When the gas-phase ion-pair formation e⁻ + SiH(NMe2)2 → SiH(NMe2)⁻ + NMe2⁺ (rearranged) + e⁻ is calculated with CCSD(T)//ωB97X-D3(BJ) (remark: not checked against measurements), the 0 K thermochemical threshold energy is 7.86 eV.

We ran PBEsol on r2SCAN geometries on a Bi-for-Nb substitution in hexagonal NbN (#187) (Δμi ≤ 0 and vacancy E_f ≥ 0 as the only bounds on the rich limits, no limits from other compounds) (remark: not checked against measurements) and found that its solution energy of Bi under Nb-rich conditions, relative to bulk Bi is 6.55 eV and its solution energy of Bi under N-rich conditions, relative to bulk Bi is 3.89 eV.

We ran RPBE//rev-vdW-DF2 on OH* on Al/Cu-terminated η2-CuAl(001) (b < c < a) (1.23 nm² surface supercell) (remark: not checked against measurements; the surface itself rearranges; lies above a mixture of thinner and denser layers in rev-vdW-DF2) and found that its adlayer formation energy per adsorbate at 2.4/nm², with gaseous H₂O and H₂ as reference states is -1.13 eV.

We ran ωB97X-D3(BJ) on the transition state for the gas-phase abstraction reaction SiBr₄ + GeH₃ → SiBr₃ + GeH₃Br (on the doublet surface) and found that its imaginary-mode wavenumber (magnitude) is 213 cm-1, its Hirshfeld charge of the first reactant fragment is -0.12 e and its net unpaired spin population on the atoms from the first reactant is 0.58.

We ran HSE06 ΔSCF on r2SCAN+rVV10 geometries on a Cl atom (bonded to Mo; accepting an H bond from O; Cl-Mo 2.42 Å) of intact adsorbed MoO2Cl2 on am-Ta₂O₅ with a surface OH concentration of 4.7 per nm² (θ = 0.79 nm⁻²) (remark: its lab check passed, but had no case like this; one small patch, and a learned potential made the glass; the surface is metastable, as it has a lower form) and found that its Cl 2p3/2 core-level binding energy (CLBE, from the surface's pre-adsorption vacuum level, aligned to one measured peak) is 202.89 eV.

We ran r2SCAN with HSE06 band edges on a Ce-for-Ge substitution in tetragonal ordered Ge₀.₂₅Si₀.₇₅ (#115) (ordered alloy, elemental reference states for all atomic chemical potentials) (remark: not converged with the cell's size; not checked against measurements) and found that its formation energy with the Fermi level at midgap is 2.45 eV and its stable charge state q at midgap EF is 1 e.

When an In atom (bonded to 5 O; 3.23 Å from the defect) at interstitial H (charge -1; as a hydroxyl; nearest metals In at 2.6 Å, In at 2.6 Å, In at 2.9 Å, In at 3.2 Å and In at 3.5 Å) in amorphous InGaO_x (In/Ga = 3/1) is calculated with HSE06 on r2SCAN geometries (remark: such values missed their lab check, which had only other elements; a learned potential made the glass; metals trap two of the electrons, and in HSE06 such forms are almost never as stable as charge +1), the ¹¹⁵In NMR quadrupolar coupling parameter C_Q is 353 MHz.

We ran ωB97M-V//ωB97X-D3(BJ) on gaseous Co(SiClF2)Cl (remark: a ground state's spin is unsure) and found that its ground-state spin multiplicity (2S+1) is 4.

When an O atom (bonded to 4 Zn; 3.06 Å from the defect) at interstitial H (charge -1; as H on metal; nearest metals Zn at 1.7 Å, Zn at 1.7 Å, Zn at 2.6 Å, In at 2.6 Å and In at 3.3 Å) in amorphous In-Zn oxide (In:Zn = 1:5) is calculated with r2SCAN (remark: such values missed their lab check; a learned potential made the glass; usually not the lowest form at this charge), the ¹⁷O quadrupolar coupling constant C_Q is -2.52 MHz and the asymmetry ηQ of the quadrupole coupling tensor is 0.85.

We ran PBEsol on oxygen atoms inserted at random interstitial positions in cubic CoSi (#198) (12.0 for every 100 sites of the host lattice, starting from ferromagnetic order) (remark: a cell changed shape, which a film might not allow; not fully relaxed) and found that its d_min(O–O) is 2.31 angstrom, its shortest O–Co distance is 1.79 angstrom, its shortest O–Si distance is 1.69 angstrom, its d_min(Co–Co) is 2.40 angstrom, its shortest Co–Si distance is 2.07 angstrom and its d_min(Si–Si) is 2.37 angstrom.

When an α-PbO₂-type (TiO₂)_16 cell with In occupying 2 and Mo occupying 1 of the Ti positions (lowest-energy configuration found, zero stress, space group P1) is calculated with HSE06 on r2SCAN+rVV10 geometries (remark: not checked against measurements; the α-PbO2-type cell's phonons weren't tested), the calculated band gap Eg is 3.7 eV.

When the gas-phase protolysis Ta(N(CH3)2)5 + CH3CH(CH3)OH → Ta(CH3CH(CH3)O)(N(CH3)2)4 + HN(CH3)2 is calculated with transition-state theory with Eckart tunneling on PBE0-D3(BJ)//ωB97X-D3(BJ) (remark: the same calculation in ωB97M-V missed its lab check on rates; overstated, as the saddle lies below the reactants), the base-10 logarithm of the limiting high-pressure rate constant k∞ in cm³ molecule⁻¹ s⁻¹ at 100 °C is -14.7, the base-10 logarithm of the limiting high-pressure rate constant k∞ in cm³ molecule⁻¹ s⁻¹ at 200 °C is -15.2, the base-10 logarithm of the limiting high-pressure rate constant k∞ in cm³ molecule⁻¹ s⁻¹ at 300 °C is -15.5 and the base-10 logarithm of the limiting high-pressure rate constant k∞ in cm³ molecule⁻¹ s⁻¹ at 400 °C is -15.6.

When an O atom (neighbours Zn at 1.93 Å (which has 4 O), Zn at 2.02 Å (4 O), Zn at 2.04 Å (4 O), Ga at 2.11 Å (5 O)) in amorphous Ga-Zn oxide (Ga:Zn = 1:2) (defect-free, quenched sample 7, rearranged to a lower form, 1 eV broadening, energy scale calibrated to ZnO's measured peak) is calculated with r2SCAN with half a core hole (remark: not checked against measurements; a learned potential made the glass), the O K-edge XAS peak cross-section (1st of 4 peaks) is 0.79 Mb, the X-ray absorption cross-section σ at the 2nd of 4 O K-edge peaks is 0.96 Mb, the absolute height of the 3rd of 4 oxygen K-edge absorption peaks is 0.97 Mb and the σ_peak (O K-edge, peak 4 of 4) is 0.74 Mb.

We ran r2SCAN ΔSCF on r2SCAN+rVV10 geometries on a surface Ti atom (bonded to 5 N, and to Cl of the adsorbate; 0.1 Å below the adsorbate-free surface's top heavy atom; one of 3 alike) beside reacted SiMeCl3 (split into CH3Cl2Si (on Ti) and Cl (on Ti)) on bare TiN(100) (coverage 0.86 per nm²) (remark: its lab check passed, but had no case like this; its calibration, in a metal, may not carry over; other products may be lower) and found that its binding energy of the Ti 2p3/2 photoemission line (zero at the Fermi level, calibrated using one measured line) is 454.97 eV.

When one Ag atom on free-standing graphene with a divacancy whose 4 rim atoms are each terminated by one H (at the transition state for crossing the sheet) is calculated with r2SCAN+rVV10, the minimum Ag–H separation is 2.07 angstrom.

When SiHCl₃* → SiCl₃* + H* on Si-terminated C54-TiSi₂(111) with preadsorbed CH₃ at 8.8 nm⁻² (1.36 nm² surface supercell) is calculated with rev-vdW-DF2 (remark: this method missed its lab check on clean surfaces' barriers; the surface itself rearranges; the barrier may be too high, as the path starts above the reactants' lowest state; the layer rearranges into a higher form than its reference, and a lower one may exist; may include a further rebuilding of the surface; a lower path, on which other bonds change too, may exist; the barrier may be too low, as DFT didn't follow the whole path), the activation energy from the adsorbed reactant is 1.58 eV.

When a C atom (bonded to 3 H and Al, and to Hf of the surface) of intact adsorbed AlMe2(OiPr) on bare monoclinic HfO2(-111) (coverage 0.76 per nm²) is calculated with r2SCAN ΔSCF on r2SCAN+rVV10 geometries (remark: not checked against measurements), the C 1s binding energy shift relative to C bonded to 3 H and Al in gas-phase AlMe2(OiPr) is -0.78 eV, the initial-state part of the C 1s shift (relative to C bonded to 3 H and Al in gaseous AlMe2(OiPr)) is 0.55 eV and the relaxation (final-state) contribution to the C 1s core-level shift relative to C bonded to 3 H and Al in gaseous (CH3)2AlOCH(CH3)2 is -1.33 eV.

We ran r2SCAN on r2SCAN+rVV10 geometries on a surface O atom (bonded to H and 2 La; donating an H bond to S; 0.1 Å below the adsorbate-free surface's top heavy atom; one of 2 alike) beside reacted H2S (split into SH (on La) and H (on O)) on hydroxylated (0001) surface of hexagonal La₂O₃ with 10.0 OH groups per nm² (θ = 0.83 nm⁻²) (remark: one of several forms of this termination; the surface is metastable, as it has a lower form; other products may be lower) and found that its O Bader charge (ground state) is -1.35 e and its full span of initial-state O 1s XPS shifts within the set of like atoms (highest − lowest) is 0.12 eV.

When a Ga atom (bonded to 4 O; 3.10 Å from the defect) at an O vacancy holding one H (charge +1; as H on metal; the missing O was bonded to 1 In and 2 Ga; nearest metals Ga at 1.7 Å, In at 2.1 Å, Ga at 2.3 Å, Ga at 3.2 Å and Ga at 3.4 Å) in amorphous InGaO_x (In/Ga = 1/5) is calculated with LAK on r2SCAN geometries (remark: such values missed their lab check; a learned potential made the glass), the ⁷¹Ga quadrupolar coupling constant C_Q is 11.7 MHz.

We ran DD-PBE0 on HSE06 geometries on a defect pair of a Ge-for-Y substitution and a Zr-for-Y substitution in C-type Y₂O₃ (charge +1, spin 1/2, on the Y site with 6 O at a mean 2.28 Å and the Y site with 6 O at a mean 2.28 Å, about C1 symmetry, nucleus: O with 1 Ge at 1.85 Å and 3 Y at 2.34 to 2.52 Å, 1.85 Å from the atom with the most spin) (remark: this charge is never the stable one) and found that its isotropic hyperfine parameter a for ¹⁷O is -49.9 MHz, its anisotropic ¹⁷O hyperfine coupling constant b (A∥ = a + 2b) is -13.3 MHz, its oxygen-17 quadrupole coupling constant (QCC) is -5.38 MHz and its Voronoi spin population of the atom is 0.081 electrons.

When a defect pair of an Y-for-Hf substitution and interstitial H in ordered Hf₀.₅Zr₀.₅O₂ (#7) (polar orthorhombic phase, Hf and Zr in alternate (001) planes, charge -1, spin 1/2, about C1 symmetry, nucleus: Zr with 7 O at 2.10 to 2.30 Å and 1 H at 2.57 Å, with the most spin) is calculated with DD-PBE0 on HSE06 geometries (remark: hardly checked against measurements for such a metal; this charge is never the stable one; much of the isotropic part may be the PAW potential's error; the isotropic part is numerically unsure by about 3 MHz; the orbital term is left out, and may be large; the isotropic part lacks core polarization), the ⁹¹Zr Fermi contact term A_iso is 32.4 MHz.

We ran r2SCAN on an O atom (bonded to 2 Ga and 1 Zn; 3.05 Å from the defect) at an O vacancy holding one H (charge -1; as H on metal; the missing O was bonded to 1 In, 1 Ga and 2 Zn; nearest metals Zn at 1.9 Å, Zn at 2.0 Å, Ga at 2.0 Å, In at 2.2 Å and Zn at 2.8 Å) in amorphous In-Ga-Zn oxide (In:Ga:Zn = 1:3:6) (remark: not checked against measurements; a learned potential made the glass; it may ionize in a larger cell; metals trap two of the electrons, and in HSE06 such forms are almost never as stable as charge +1; without the cell's charged background, about 0.2 eV higher per unit of positive charge; with the core hole its sign may differ) and found that its initial-state contribution to the O 1s binding energy shift from the average over O atoms in the defect-free film is 0.20 eV and its initial-state oxygen 1s core-electron binding energy minus that of the same atom without the defect is 0.02 eV.

When AlH(CH₃)₂* → AlH(CH₃)* + CH₃* on Al-terminated θ-CuAl₂(001) with 6.8 preadsorbed I atoms per nm² (1.46 nm² surface supercell) is calculated with harmonic transition-state theory on r2SCAN+rVV10//rev-vdW-DF2 (remark: the same calculation in rev-vdW-DF2 missed its lab check on clean surfaces' barriers; the surface itself rearranges; an adsorbed state may be short-lived), the 200 °C forward rate constant, log10(k/s⁻¹) is 1.8, the 300 °C forward rate constant, log10(k/s⁻¹) is 3.6 and the 400 °C forward rate constant, log10(k/s⁻¹) is 4.8.

We ran r2SCAN on an O atom (bonded to 1 In and 2 Zn; 2.88 Å from the defect) at an O vacancy holding two H (charge 0; as two H on metals; the missing O was bonded to 4 In; nearest metals In at 2.1 Å, In at 2.3 Å, In at 2.4 Å, In at 2.8 Å and Zn at 3.7 Å) in amorphous InZnO_x (In/Zn = 2/1) (remark: such values missed their lab check; a learned potential made the glass) and found that its ¹⁷O quadrupolar coupling constant C_Q is 4.53 MHz and its asymmetry ηQ of the quadrupole coupling tensor is 0.27.